First-principles data

We ran rev-vdW-DF2 on the decomposition of surface-bound HCOOH to surface-bound COOH and H on Ru(10-15) with 8.9 coadsorbed CO per nm² (in-plane cell area 1.35 nm²) (remark: this method missed its lab check on clean surfaces' barriers; the barrier may be too high, as the path starts above the reactants' lowest state; the layer rearranges into a higher form than its reference, and a lower one may exist; the search may have missed a lower arrangement of the layer; any barrier to entering the layer is left out) and found that its Ea,app (from the gas-phase reactant) is -0.35 eV.

We ran rev-vdW-DF2//r2SCAN+rVV10 on the ligand transfer F* + TiCl4 → Cl* + TiFCl3, which hands Cl to a top Hf atom (originally bonded to 6 F) on a-HfF4 (surface area of 1.39 nm² per cell) (remark: not checked against measurements; one site of one small amorphous model) and found that its energy of the most stable bound state found, relative to the separated reactants is -0.65 eV and its ΔE_reaction, most strongly bound state found to noninteracting products is 0.65 eV.

When SiH2CH3* on Si-terminated PtSi(011) (b < a < c) at a preadsorbed F coverage of 5.1 nm⁻² (in-plane cell area 1.58 nm²) is calculated with RPBE//rev-vdW-DF2 (remark: the same calculation in rev-vdW-DF2 missed its lab check on clean surfaces), the E_f [CH4(g)/SiH4(g)/H2(g) reference] is 0.69 eV and the change in adsorption energy relative to the clean surface (positive = weaker binding) is 0.92 eV.

We ran RPBE + harmonic transition-state theory on rescaled rev-vdW-DF2 geometries and vibrations on inward transport of atomic fluorine at the NiSi2 (111) facet terminated by silicon (adsorbed fluorine at 5.9 atoms per nm² (3 per cell), only the most loosely bound atom below the surface, moving from its most favorable site at most 2.58 Å deep to the most favorable one between 2.58 and 5.16 Å deep) (remark: not checked against measurements; a whole plane shifted sideways, so it may depend on the slab's size) and found that its rate constant at 200 °C expressed as log₁₀(k/s⁻¹) is 2.7, its rate constant at 300 °C expressed as log₁₀(k/s⁻¹) is 4.4 and its rate constant at 400 °C expressed as log₁₀(k/s⁻¹) is 5.6.

We ran rev-vdW-DF2 on the reaction HI* → H* + I* on Rh(111) precovered with 1.9 (MeCp) per nm² (in-plane cell area 1.57 nm²) (remark: this method missed its lab check on clean surfaces' barriers; any barrier to entering the layer is left out; the saddle is mainly another motion than the bond's breaking) and found that its Ea,app (from the gas-phase reactant) is -0.64 eV.

When Zr-site Si paired with Zr-site Mg in monoclinic ZrO2 (P21/c, no. 14) (charge -1, spin 1/2, about C1 symmetry, nucleus: Zr with 7 O at 2.09 to 2.19 Å, 2.09 Å from the atom with the most spin) is calculated with r2SCAN on HSE06 geometries (remark: this charge is never the stable one; the isotropic part is numerically unsure by about 3 MHz; the isotropic part lacks core polarization; in a test radical the isotropic part was over 25% off the all-electron value), the isotropic hyperfine parameter a for zirconium-91 is 12.9 MHz.

When a Ga atom (bonded to 4 O at 1.80 to 1.85 Å) in amorphous 1:4:1 indium-gallium-zinc oxide (quenched structure 3, no defects) is calculated with LAK on r2SCAN geometries (remark: such values missed their lab check; a learned potential made the glass), the C_Q (e²qQ/h) of ⁷¹Ga is -9.9 MHz.

We ran PBEsol on amorphous Ru48Ta12N40 (a-Ru48Ta12N40) (melted and then quenched) (remark: some light atoms bonded to each other; a learned potential made the glass) and found that its electronic DOS N(εF) per atom is 0.61 states/(eV atom).

We ran DD-PBE0 on interstitial H in amorphous In-Si-Zn oxide (In:Si:Zn = 3:1:2) (mean over sites) (remark: a learned potential made the glass; not checked against measurements; some of its traps are shallow in r2SCAN, and may ionise in a larger cell) and found that its energy change from the hydride to a hydroxyl with two neighboring trapped electrons at charge -1 is -0.47 eV.

We ran r²SCAN on silver segregated at the Mo(110)∥Ru(0001) coincidence interface (energetically preferred site, coverage of one solute per 1.05 nm², surface cells matched 15:16, misorientation 24.7°, Ru in-plane strains 3% and 0.9%) (remark: an idealized interface, with no sites tried inside the Ru) and found that its distance between the silver solute and its closest ruthenium neighbor is 2.57 Å, its distance between the silver solute and its closest molybdenum neighbor is 2.70 Å, its QTAIM charge of the Ag solute is -0.50 e and its V_Voronoi of the Ag solute is 16.7 Å³.

When the reaction O-AlMe(OiPr)* + O3 → O-AlMe(OCMe2-OOOH)* (oxidant's insertion; following O-H* + AlMe2(OiPr) → O-AlMe(OiPr)* + CH4; the grafted Al is bonded to one O and one OH of the surface) on hydroxylated α-Al2O3(0001), with 15.3 bridging OH per nm² (1.37 nm² cell) is calculated with HSE06-D3(BJ)//r2SCAN+rVV10 (remark: not checked against measurements; a barrierless path may exist; a higher saddle may lie on the way; a lower path may exist; a spin crossing wasn't calculated; one determinant describes ozone poorly), the saddle-point energy relative to the separated reactants is -0.11 eV and the barrier for the reverse reaction is 2.36 eV.

When a vacant C site paired with C-site O in 4H-SiC (C h site and C k site, spin polarization 0 μB at q=0, 1 μB at q=-1, metastable atomic arrangement at q=0) is calculated with DD-r2SCAN, the trap level Et − Ev (0/-) is 3.09 eV and the trap depth Ec − Et (0/-) is 0.41 eV.

We ran r2SCAN ΔSCF on r2SCAN+rVV10 geometries on a surface O atom (bonded to Si, and to Si of the adsorbate; level with the adsorbate-free surface's top heavy atom) beside the adsorbed product of the step O-SiMe2(OMe)* + O3 → O-SiMe(OMe)(OOOMe)* (earlier: SiMe2(OMe)2 binds at O-H and loses OMe as MeOH) on α-cristobalite SiO2(101) with 4.9 single silanols per nm² (coverage 0.61 per nm²) (remark: its lab check passed, but had no case like this; the product may have lower forms) and found that its O 1s BE (vs. E_vac of the adsorbate-free surface, one-point calibration to experiment) is 538.08 eV, its O 1s binding energy shift relative to the substrate peak is 0.10 eV, its initial-state part of BE(O 1s) − BE(substrate O 1s) is 0.05 eV and its final-state contribution to the O 1s core-level shift relative to the substrate peak is 0.05 eV.

When a freestanding [001]-oriented nanowire, 0.76 nm in diameter, of Ni2Si (Pnma, no. 62) (longitudinal transport at 300 K, one 30-atom Ni20Si10 unit per period) is calculated with PBEsol on rescaled r2SCAN geometries (remark: not checked against measurements), the G_ball is 2.44 G₀, the ballistic Landauer conductance per cross-sectional area G/A is 0.416 ×10¹⁵ S/m², the ballistic conductance per area normalized to the bulk value is 0.679, the relative conductivity σ/σ_bulk (constant-τ approximation, same τ for both) is 0.270 and the G↑/(G↑ + G↓) in the ballistic limit (↑ = majority spin) is 57 %.

When aqueous-phase scission of the indium–nitrogen bond in InCl2(H2O)-NHIn(OH)2(H2O) (a molecular model for InN) by H3PO4 (alternative path (not the lowest found) with the incoming ligand adding to the metal first, 3 extra explicit waters, 1 M etchant) is calculated with ωB97M-V/C-PCM//B3LYP-D4 (remark: this method missed its lab check; the metal has fewer neighbors than in many solids, so may react far more easily than its film; the metal may hold too few waters; ωB97M-V's barriers on metals are below measured ones; forms with a further bridge, which can be much lower, were left out), the overall free-energy barrier ΔG‡ (25 °C, largest climb from the reactants or any earlier minimum) is 71.8 kJ/mol.

We ran r2SCAN with a full core hole on an O atom (neighbours Zn at 1.86 Å (which has 4 O), Zn at 1.88 Å (4 O), In at 2.03 Å (4 O)) in amorphous 5:1:6 indium-gallium-zinc oxide (quenched sample no. 5, free of defects, convolved with a 1 eV broadening function, energies calibrated on the observed peak of ZnO) (remark: such values missed their lab check; a learned potential made the glass) and found that its leading-edge position of the O K-edge XAS at σ_abs = 0.25 Mb is 531.71 eV, its centre of gravity of the oxygen K-edge X-ray absorption spectrum over 528–548 eV is 538.61 eV, its X-ray absorption peak energy Ep (O K edge, 1st of 2 peaks) is 533.8 eV and its O K-edge photoabsorption peak location (no. 2 of 2) is 537.0 eV.

We ran binary-encounter-Bethe (BEB) theory on Hartree-Fock orbitals with an ωB97M-V threshold on gaseous Mn(iPr-amd)2 (name: bis(N,N'-diisopropylacetamidinato)manganese) (remark: not checked against measurements; its ionization threshold is unsure) and found that its Maxwellian electron-impact ionization rate coefficient at Te = 2 eV is 1.8e-15 m³/s, its Maxwellian electron-impact ionization rate coefficient at Te = 3 eV is 1.1e-14 m³/s, its Maxwellian electron-impact ionization rate coefficient at Te = 5 eV is 6.5e-14 m³/s and its Maxwellian electron-impact ionization rate coefficient at Te = 10 eV is 3.4e-13 m³/s.

When the reaction GeH3* + H* → GeH2* + H2(g) (elimination from an adsorbed fragment; the group's H leaves with the other site's H) at two bonded surface atoms (Ge-GeH3 and Ge-H) on otherwise hydrogen-terminated Ge(110) surface (A = 1.36 nm² per surface cell) is calculated with RPBE//r2SCAN+rVV10 (remark: not checked against measurements), the activation energy Ea is 1.65 eV.

We ran LAK on r2SCAN geometries on an O atom (of a hydroxyl; neighbours Zn at 2.03 Å (which has 5 O), Zn at 2.06 Å (4 O), In at 2.33 Å (6 O); H at 0.997 Å; 1.0 Å from the defect) at interstitial H (charge +1; as a hydroxyl; nearest metals Zn at 2.4 Å, In at 2.5 Å, Zn at 2.5 Å, In at 2.6 Å and Zn at 2.7 Å) in amorphous 1:1:4 indium-gallium-zinc oxide (remark: such values missed their lab check; a learned potential made the glass; includes a lasting rearrangement of the glass) and found that its oxygen-17 quadrupolar coupling C_Q is -5.19 MHz and its electric field gradient asymmetry parameter is 0.56.

We ran HSE06 on a C atom (bonded to 3 Si at 1.85 to 1.88 Å; 0.0 Å from the defect's centre; 1.0 Å into the 4H-SiC from the interface at the C face (000-1) of 4H-SiC) at a C dangling bond (backed by three Si) (charge 0; spin moment 1 μB; 1.0 Å into the 4H-SiC from the interface at the C face (000-1) of 4H-SiC) in a stack of nitrided SiO2 layer on the basal faces of 4H-SiC (remark: one small model of the interface) and found that its IAO partial charge on C in the ground state is -0.81 e.

We ran G0W0@ωB97X-D3(BJ)//ωB97X-D3(BJ) on gaseous Sr(O2CH) (name: (formato)strontium) (remark: not checked against measurements) and found that its electron binding energy of occupied level 1, numbered downward from the highest with degenerate levels taken together is 5.5 eV, its electron binding energy of occupied level 2, numbered downward from the highest with degenerate levels taken together is 11.0 eV, its electron binding energy of occupied level 3, numbered downward from the highest with degenerate levels taken together is 11.3 eV, its electron binding energy of occupied level 4, numbered downward from the highest with degenerate levels taken together is 14.8 eV, its electron binding energy of occupied level 5, numbered downward from the highest with degenerate levels taken together is 15.7 eV and its electron binding energy of occupied level 6, numbered downward from the highest with degenerate levels taken together is 16.5 eV.

When gaseous Ru(N2) (name: (dinitrogen)ruthenium) is calculated with binary-encounter-Bethe (BEB) theory on G0W0 levels//ωB97X-D3(BJ) (remark: not checked against measurements), the electron-impact total ionization cross section (TICS) at 8 eV is 0.378 Å², the electron-impact total ionization cross section (TICS) at 10 eV is 1.70 Å², the electron-impact total ionization cross section (TICS) at 12 eV is 2.93 Å², the electron-impact total ionization cross section (TICS) at 15 eV is 4.42 Å², the electron-impact total ionization cross section (TICS) at 20 eV is 6.72 Å² and the electron-impact total ionization cross section (TICS) at 30 eV is 9.58 Å².

We ran PBEsol ΔSCF on r2SCAN+rVV10 geometries on a surface N atom (bonded to 3 Ti, and to Si of the adsorbate; 0.1 Å above the adsorbate-free surface's top heavy atom) beside the adsorbed product of the step N-H* + SiH2Cl2 → N-SiH2Cl* + HCl on TiN(111) with a complete NH monolayer at the would-be N positions (surface coverage 1.08 nm⁻²) (remark: its lab check passed, but had no case like this; an idealized termination; the product may have lower forms) and found that its N 1s core-level binding energy relative to EF (calibrated against one experimental peak) is 396.74 eV and its N 1s binding energy shift relative to the substrate peak is -0.69 eV.

When gaseous ZnEt2(NMe3) (name: diethyl(trimethylamine)zinc) is calculated with binary-encounter-Bethe (BEB) theory on G0W0 levels//ωB97X-D3(BJ) (remark: this method missed its lab check), the maximum total electron-impact ionization cross section is 27.3 Å².

We ran r2SCAN on r2SCAN+rVV10 geometries on a surface In atom (bonded to 5 O; 1.5 Å below the adsorbate-free surface's top heavy atom) beside the adsorbed product of the step O-InMe2* + H2O → O-InMe(OH)* + CH4 (earlier: InMe3 binds at O-H and loses Me as CH4) on hydroxylated bixbyite In2O3(111), with 3.4 bridging OH per nm² (coverage 0.56 per nm²) (remark: the product may have lower forms) and found that its net Bader charge of the indium atom in the ground state is 1.88 e and its Bader charge of In with the core hole (hole charge included) is 2.28 e.

When the reaction Al(iPr-amd)(CH3)2* → Al(iPr-amd)(CH3)* + CH3* on Al/Cu-terminated θ-CuAl2(101) (iPr-amd: N,N'-diisopropylacetamidinate) is calculated with RPBE//rev-vdW-DF2 (remark: this method puts whole depositions too far uphill), the ΔE of reaction with adsorbates at infinite separation is -0.67 eV.

When Sn-site W in rutile SnO2 (P42/mnm, no. 136) (charge +1, spin 1/2, about D2h symmetry, nucleus: W with 6 O at 1.95 to 1.99 Å, part of the defect and with the most spin) is calculated with r2SCAN on HSE06 geometries (remark: transition-metal guests' couplings missed their lab check; sensitive to the k-mesh; the orbital term is left out, and may be large; the isotropic part lacks core polarization; in a test radical the isotropic part was over 25% off the all-electron value), the dipolar hyperfine constant T(¹⁸³W) (A∥ = A_iso + 2T) is -28.6 MHz.

When an isolated slab with 6 metal-atom layers built from bulk ferroelectric Pca21 HfO2 in the (100) orientation (polar axis c, 1×2 cell, bare, doped with 1 Nb for Hf and 1 N for O per 51 Å² cell, dopants in the middle layers) is calculated with r2SCAN on r2SCAN+rVV10 geometries (remark: not checked against measurements; the doped film is only metastable), the solution energy of Nb taking up monoclinic NbON and giving off monoclinic HfO2 is 0.511 eV per Nb and the doping-induced change in vacuum-level offset (absolute value) is 0.12 eV.

When Cu replacing Ga near the interface of an amorphous Al2O3 layer on amorphous InGa3Zn2O8 (z = 0.4 Å into a-InGa3Zn2O8 (z = 0 at interface 1), bonding neighbors: 4 O) is calculated with r²SCAN (remark: one site in one model; not converged with the cell's size), the defect effective U parameter centered on charge state -1 is 0.86 eV.

We ran r2SCAN+rVV10 on the reaction Si-Si + HCl → Si-Cl + H-Si of one molecule with one Si-Si bond in hydrogenated amorphous silicon, with 10% H (modelled as H12Si108) (at one 2.29 Å bond picked as typical, with the attacked Si bonded to 1 H and 3 Si, and the leaving Si to 4 Si at angles of 103°, 113° and 123° to the bond) (remark: barely checked against measurements; a learned potential made the glass; probably about 0.2 eV too low, to judge by coupled cluster on molecules; the attacked bond doesn't fully break) and found that its ΔE‡ relative to the molecule's lowest minimum beside the bond is 0.18 eV.

When interstitial Fe in monoclinic HfO2 (total spin moment of 4 μB in the +2 charge state and 3 μB in the +1 charge state) is calculated with HSE06 (remark: such values missed their lab check), the Franck–Condon shift dFC in charge state +2, from the geometry of charge state +1 is 0.95 eV, the SHR in charge state +2, from the geometry of charge state +1 is 22, the ħω_eff, charge state q = +2, along the +2/+1 configuration coordinate is 36 meV, the Franck–Condon shift dFC in charge state +1, from the geometry of charge state +2 is 0.92 eV, the SHR in charge state +1, from the geometry of charge state +2 is 22 and the ħω_eff, charge state q = +1, along the +2/+1 configuration coordinate is 35 meV.

When Mo migration by the vacancy mechanism in VN (P-6m2) (on V's site, paired with a vacancy of V) is calculated with RPBE on r2SCAN geometries (remark: the same calculation in r2SCAN missed its lab check), the activation energy of diffusion at a fixed vacancy concentration is 2.39 eV.